Simulation summary

Cu2HgSnTe4 [#121], +1.5% shear strain between [110] and [001] | MACE-MPA-0 (machine-learned potential) | strain energy 0.474 meV per atom | τ_shear 0.324 GPa
Cd3ZnO4 [#215], +1% biaxial strain in the (110) plane | r2SCAN+D3(BJ)-ATM | strain energy 1.191 meV per atom | mean biaxial stress (tension positive) 1.307 GPa
shcherbinaite (V2O5), -1% biaxial strain in the (001) plane | MACE-MPA-0 (machine-learned potential) | strain energy 1.956 meV per atom | mean biaxial stress (tension positive) -2.182 GPa
ZnMoN2 [#194], +0.5% biaxial strain in the (0001) plane | LDA | strain energy 1.017 meV per atom | mean biaxial stress (tension positive) 3.390 GPa
Zn3S2Se [P3m1], +1.5% biaxial strain in the (0001) plane | Stillinger-Weber (force field) | strain energy 3.803 meV per atom | mean biaxial stress (tension positive) 1.951 GPa
K2CuIrH6 [#164], -0.5% biaxial strain in the (0001) plane | vdW-DF-cx | strain energy 0.119 meV per atom | mean biaxial stress (tension positive) -0.290 GPa
GaAl2N3 [#44], +1.5% uniaxial strain along [001] | r²SCAN | strain energy 1.383 meV per atom | axial stress under uniaxial loading (tensile positive) 2.944 GPa
BaB2PbO6 [#148], +3% biaxial strain in the (10-10) plane | r²SCAN | strain energy 10.63 meV per atom | mean biaxial stress (tension positive) 4.059 GPa